{"formula": "an isolated pair of neutral Si and Y atoms", "case": "lowest electronic state found, head-on collision, by centre-of-mass energy", "xc": "scalar-relativistic r2SCAN", "remark": "not checked against measurements", "distance of closest approach r0 at E = 1 eV [angstrom]": 1.858, "distance of closest approach r0 at E = 3 eV [angstrom]": 1.756, "distance of closest approach r0 at E = 10 eV [angstrom]": 1.552, "distance of closest approach r0 at E = 30 eV [angstrom]": 1.312, "distance of closest approach r0 at E = 100 eV [angstrom]": 1.029, "distance of closest approach r0 at E = 300 eV [angstrom]": 0.752}
{"formula": "the gas-phase dissociative electron attachment e⁻ + ZnH(OMe) → Zn(OMe) + H⁻", "xc": "PBE0-D3(BJ)//ωB97X-D3(BJ)", "remark": "not checked against measurements", "0 K thermochemical limit for the reaction [eV]": 2.71}
{"formula": "P21/c monoclinic phase of ZrO2 with La dopants at 6.25% of cation sites and charge-neutralizing O vacancies at 1.56% of sites", "case": "coherent with the (001) plane of the polar phase at -3% biaxial strain, in its own most stable orientation, one SQS supercell (Zr30La2O63)", "xc": "r2SCAN+rVV10", "remark": "not checked against measurements", "tr(ε^S)/3 (static, relative)": 19.5, "zero-frequency out-of-plane permittivity, strain-clamped, with the long axis along the film normal and an in-plane twofold axis": 17.5, "direction-averaged optical permittivity": 4.93, "smallest eigenvalue of the static εr tensor at zero strain change": 17.2, "median principal value of the static relative permittivity tensor, constant strain": 20.1, "maximum principal value of the clamped static dielectric tensor (constant strain)": 21.1}
{"formula": "TiSi2", "sg": "Fddd", "case": "Mn on Ti's site", "xc": "optB86b-vdW on r2SCAN geometries", "remark": "not checked against measurements", "Mn impurity formation energy, referenced to bulk Mn and bulk Ti [eV]": 1.10}
{"formula": "SiO2-on-Si3N4 structure", "case": "Si atom (bonded to 3 N at 1.76 to 1.80 Å and 1 Si at 2.42 Å; 1.6 Å from the defect's centre; 5.9 Å into the amorphous Si3N4 from the interface) at an N vacancy (charge +1; 4.6 Å into the amorphous Si3N4 from the interface) in a stack", "xc": "r2SCAN ΔSCF on HSE06 geometries", "remark": "atoms' shifts narrowly missed their lab check; one small model of the interface; the frozen core made Si's shifts 12% too large in test molecules", "Si 2p chemical shift relative to the same atom in the absence of the defect [eV]": -0.14}
{"formula": "BMe3 adsorbed on Si(100)-(2×1), with one OH and one H on each dimer, and every OH on the same side of the row", "case": "0.85 intact molecules per nm²", "xc": "HSE06-D3//r2SCAN+rVV10", "remark": "not checked against measurements", "adsorption energy (negative if bound) [eV]": -0.53}
{"formula": "BuPO3H2 adsorbed on α-cristobalite SiO2(101) with 2.4 OSiMe3 and 2.4 OH per nm²", "case": "0.61 intact molecules per nm²", "xc": "r2SCAN+rVV10", "remark": "distant slab atoms move, so it may depend on the cell's size; one of several forms of this termination", "Bader charge on the adsorbate (net, positive for electron loss) [e]": -0.01, "adsorbate-induced shift of the vacuum level [eV]": -0.15}
{"formula": "elementary step RuHF4(ads) + H(ads) → RuF4(ads) + H2(ads) on the Al-terminated (100) surface of RuAl", "xc": "r2SCAN+rVV10//rev-vdW-DF2", "remark": "this method puts whole depositions too far uphill", "ΔEr (each adsorbed species calculated separately) [eV]": 0.00}
{"formula": "surface reaction TaCl5_ads + H_ads → TaCl4_ads + HCl_ads on Si-terminated TaSi2(10-12)", "xc": "harmonic transition-state theory on rev-vdW-DF2", "remark": "this method missed its lab check on barriers", "base-10 logarithm of the per-site forward rate constant in s⁻¹ at 200 °C and unit coverages": -2.9, "base-10 logarithm of the per-site forward rate constant in s⁻¹ at 300 °C and unit coverages": 0.0, "base-10 logarithm of the per-site forward rate constant in s⁻¹ at 400 °C and unit coverages": 2.1, "log10 of the reverse rate constant in s⁻¹ at 300 °C, per site at unit coverages": 6.7}
{"formula": "amorphous InGaZnO4 quenched at 270 K/ps", "case": "In atom (bonded to 6 O at 2.06 to 2.56 Å), quenched, defect-free, sample ID 3", "xc": "LAK on r2SCAN geometries", "remark": "such values missed their lab check, which had only other elements; a learned potential made the glass", "C_Q (e²qQ/h) of ¹¹⁵In [MHz]": 38}
{"formula": "interstitial H in amorphous In-Ga oxide (In:Ga = 1:2)", "xc": "HSE06 (relaxed in HSE06)", "remark": "a learned potential made the glass; probably too shallow; leaves out levels buried in the valence band", "σ_sites of the occupied KS H level, charge -1 [eV]": 0.19}
{"formula": "reaction C2H2* → 2 CH* on Ir(111) precovered with 7.8 CH per nm²", "case": "simulation cell of 1.03 nm² in the surface plane", "xc": "optB88-vdW//rev-vdW-DF2", "remark": "not checked against measurements", "ΔEr (each adsorbed species calculated separately) [eV]": -0.04}
{"formula": "NH2/NH-terminated β-Si3N4(0001) with 6.0 NH2 nm⁻² and 6.0 NH nm⁻²", "case": "N atom (in Cl3H3MoN2; bonded to 2 H and N; accepting an H bond from N, donating an H bond to Cl) of the adsorbed product of the step N-MoCl4* + N2H4 → N-MoCl3(NHNH2)* + HCl (earlier: MoCl5 binds at N-H and loses Cl as HCl), surface coverage 0.67 nm⁻²", "xc": "r2SCAN+rVV10", "remark": "the product may have lower forms", "N–H bond length [angstrom]": 1.02, "N-N bond distance [angstrom]": 1.42, "H-bond distance as acceptor, measured to the H on the donor N [angstrom]": 2.11, "H···Cl hydrogen-bond length (as donor) [angstrom]": 2.38, "Δz above the uppermost heavy atom of the adsorbate-free surface [angstrom]": 2.7}
{"formula": "tetragonal (P42/nmc) Hf0.5Zr0.5O2 with Y on 6.25% of the cation sites, compensating vacancies on 1.56% of the O sites and uncompensated vacancies on 3.12% of the O sites", "case": "stress-free, one quasi-random Hf15Zr15Y2O61 cell", "xc": "HSE06 on r2SCAN+rVV10 geometries", "remark": "not checked against measurements", "calculated bandgap (counting any defect levels) [eV]": 1.90}
{"formula": "gaseous RhCp(CO)(SMe2)⁻", "case": "doublet, anion of: carbonyl(cyclopentadienyl)(dimethyl sulfide)rhodium", "xc": "ωB97X-D3(BJ)", "length of the shortest bond between central Rh and ligand C [angstrom]": 1.808, "longest center-to-ligand Rh–C distance [angstrom]": 2.723, "R_Rh–S [angstrom]": 2.382, "C–Rh–Ct angle (Ct = cyclopentadienyl centroid) [°]": 148, "angle C-Rh-S [°]": 95, "Cp–Rh–S bond angle [°]": 117}
{"formula": "the gas-phase reaction Al(C2H5)2F → Al(C2H5)(CH2)F + CH3", "xc": "optB88-vdW//PBE0-D3(BJ)", "remark": "not checked against measurements", "ΔH_rxn at 298 K [kJ/mol]": 332.6}
{"formula": "hydroxylated α-Al2O3(0001), with 15.3 bridging OH per nm²", "case": "C atom (in C2H5S; bonded to 2 H, C and S) of the adsorbed product of the step OH* + EtSH → SEt* + H2O, coverage 0.73 per nm²", "xc": "r2SCAN ΔSCF on r2SCAN+rVV10 geometries", "remark": "not checked against measurements; the product may have lower forms", "core-level C 1s binding-energy shift (relative to C bonded to 2 H, C and S in gaseous EtSH) [eV]": -2.35, "initial-state part of the C 1s shift (relative to C bonded to 2 H, C and S in gaseous EtSH) [eV]": -1.10, "final-state (screening) part of the C 1s shift (relative to C bonded to 2 H, C and S in gaseous EtSH) [eV]": -1.25}
{"formula": "one Xe atom on free-standing graphene with a six-atom hole (one ring) whose 6 rim atoms each carry one H", "case": "permeation TS", "xc": "r2SCAN+rVV10", "perpendicular distance to the sheet mid-plane [angstrom]": 0.00, "radial distance from the surface normal through the defect centre [angstrom]": 0.00, "Bader charge on Xe [e]": 0.09, "closest Xe···H contact distance between guest and sheet [angstrom]": 2.33, "aperture expansion (mean in-plane nearest-neighbor displacement away from the guest) [angstrom]": 0.16, "maximum atomic displacement in the sheet [angstrom]": 1.51}
{"formula": "a-TiO2 (4.1 OH/nm²)", "case": "HfCl4 adsorbed on a full inhibitor layer of bis(dimethylamino)dimethylsilane (bound by SiMe2(NMe2)2 + H* → SiC4H12N* + C2H7N; 2.0 per nm²), lateral cell area: 1.46 nm²", "xc": "transition-state theory on optB88-vdW//r2SCAN+rVV10", "remark": "not checked against measurements; one patch of a glass that a learned potential made; with estimated vibrations", "kB T² d ln k_des/dT for molecular desorption at 250 °C [eV]": 1.22, "log10(k_des/s⁻¹) for molecular desorption at 150 °C": 3.3, "log10(k_des/s⁻¹) for molecular desorption at 250 °C": 6.1, "log10(k_des/s⁻¹) for molecular desorption at 350 °C": 8.0}
{"formula": "ordered Ge0.25Si0.75", "sg": "P-4m2, No. 115", "case": "vanadium dopant on a Ge site, chemically ordered alloy", "xc": "HSE", "r_min(V–Si), charge state q = 0 [angstrom]": 2.45, "off-center distance of the V dopant, charge state 0 [angstrom]": 0.08, "r_min(V–Si), charge state q = -1 [angstrom]": 2.44, "off-center distance of the V dopant, charge state -1 [angstrom]": 0.03}
{"formula": "amorphous Ta2O5", "case": "reaction Ta-O + H2 → Ta-H + H-O of one molecule with one Ta-O bond, at one 2.05 Å bond picked as typical, with the attacked Ta bonded to 6 O, and the leaving O to 3 Ta at angles of 108° and 124° to the bond", "xc": "r2SCAN+rVV10", "remark": "barely checked against measurements; a learned potential made the glass; probably about 0.2 eV too low, to judge by coupled cluster on molecules; the search is unsure in glasses with a metal; reducing the cations instead may be far more favourable; the attacked bond doesn't fully break; a higher saddle may lie on the way", "transition-state energy relative to the gas-phase molecule and pristine glass [eV]": 1.87, "energy barrier relative to the most stable pre-reaction complex at the bond [eV]": 1.34}
{"formula": "ClF3 adsorbed on a free monolayer of MoS2, with one top S in 16 missing", "case": "coverage 0.72 per nm², intact", "xc": "r2SCAN+rVV10", "remark": "at best metastable, as a reacted form is lower in r2SCAN+rVV10", "surface preparation energy (distortion to the adsorption geometry) [eV]": 0.01, "adsorbate deformation energy [eV]": 0.03, "interaction energy between the deformed adsorbate and the deformed surface [eV]": -0.43, "nonlocal dispersion contribution to the adsorption energy [eV]": -0.19, "change in vibrational zero-point energy (ZPE) due to adsorption [eV]": 0.01, "largest harmonic wavenumber of the adsorbed species [cm^-1]": 638}
{"formula": "aqueous half-reaction [Mn(NH3)2(H2O)4]³⁺ + e⁻ ⇌ [Mn(NH3)2(H2O)4]²⁺", "xc": "PBE0-D3(BJ)/SMD//B3LYP-D4 with 12 explicit outer waters", "remark": "the method's mean absolute error on like measurements is 0.19 V", "standard-state reduction potential referenced to SHE [V]": 1.31}
{"formula": "C", "sg": "Fd-3m", "case": "As on C's site next to a vacancy of C, charge -1, atom: C with 3 C at 1.51 to 1.55 Å and 1 As at 1.99 Å, 2.0 Å from the defect", "xc": "PBEsol ΔSCF on r2SCAN geometries", "remark": "such values missed their lab check", "C 1s core-level shift relative to the perfect crystal [eV]": -2.22}
{"formula": "zinc-blende InP", "sg": "F-43m", "case": "interstitial H, charge -1", "xc": "r²SCAN", "average net Bader charge of 4 indium atoms at a distance of 4.9 Å from the defect centre [e]": 0.82}
{"formula": "gas-phase dissociation InH2(OiPr) → InH2 + OiPr", "xc": "CCSD(T)//ωB97X-D3(BJ)", "remark": "not checked against measurements", "energy required to break the bond at T = 0 K [eV]": 3.53}
{"formula": "amorphous oxide with a metal composition of In:Ga:Zn = 2:1:1", "case": "Zn atom (bonded to 4 O; 3.98 Å from the defect) at an O vacancy (charge 0; the missing O was bonded to 4 In; nearest metals In at 1.7 Å, In at 1.9 Å, In at 2.4 Å, In at 2.7 Å and In at 3.6 Å)", "xc": "r²SCAN", "remark": "not checked against measurements; a learned potential made the glass; with the core hole its sign may differ", "initial-state Zn 1s binding energy relative to the average for zinc in the defect-free film [eV]": -0.45, "Zn 1s BE shift (initial state only, same atom, defective minus pristine) [eV]": 0.04}
{"formula": "loss of SiH3 from Rh(SiH3)(CO) to give Rh(CO) in the gas phase", "xc": "B2GP-PLYP-D3(BJ)//ωB97X-D3(BJ)", "remark": "not checked against measurements", "energy required to break the bond at T = 0 K [eV]": 3.06}
{"formula": "3C-CSi", "case": "Cr_{Si}, ground-state structure at each charge state q", "xc": "HSE", "remark": "not checked against measurements", "(+/0) donor level above the valence band [eV]": 0.14, "dε(+1/0)/dP, referenced to the VBM [meV/GPa]": 12, "shift per unit pressure of the (+1/0) trap depth measured from the conduction band edge, EC − ET [meV/GPa]": -14, "experimental value": "CSi (4H, P63mc): defect level below the conduction band 0.74 eV (for Cr, donor, deeper level)"}
{"formula": "loss of a C atom from CHCC* to the Mo(111) surface, leaving CHC* + C*", "xc": "optB88-vdW//rev-vdW-DF2", "remark": "not checked against measurements", "ΔEr (each adsorbed species calculated separately) [eV]": -0.15}
{"formula": "P7Ru12Sc2", "sg": "P-6, No. 174", "case": "after r2SCAN structural relaxation", "xc": "PBEsol + Boltzmann transport with a constant relaxation time", "remark": "the same calculation in r2SCAN missed its lab check on Hall coefficients for a constant mean free path; so anisotropic that a polycrystal's value can lie far from the mean", "ordinary Hall effect (OHE) coefficient in a weak a-axis magnetic field at 295 K (negative for electrons) [×10⁻¹⁰ m³/C]": 0.236, "ordinary Hall resistivity per unit field ρH/B at 295 K for weak B along c (negative for electron-like conduction) [×10⁻¹⁰ m³/C]": 1.01, "direction-averaged initial slope dρ_H/dB of the ordinary Hall resistivity at 295 K (negative if electron-like) [×10⁻¹⁰ m³/C]": 0.494}
{"formula": "pristine W(110)", "case": "reaction MoCl5 → MoCl4* + Cl* at a full inhibitor layer of butylamine (bound by BuNH2 → C4H10N* + ½ H2; 6.1 per nm²), less one molecule per cell,, lateral cell area 1.48 nm², under 10 Pa of gas", "xc": "transition-state theory on rev-vdW-DF2//r2SCAN+rVV10", "remark": "not checked against measurements; from a constrained structure, not a true saddle; other bonds change too; the adsorbed precursor is ionized, so this holds only at about one per cell; the inhibitors move aside, over an unknown barrier; the top may be a constrained point on the way into the layer; with estimated vibrations", "log10 of the net rate per site in s⁻¹ at 250 °C, ignoring competing reactions": 0.2, "log10 of the net rate per site in s⁻¹ at 400 °C, ignoring competing reactions": 0.3, "log10 of the net rate per site in s⁻¹ at 550 °C, ignoring competing reactions": 0.1}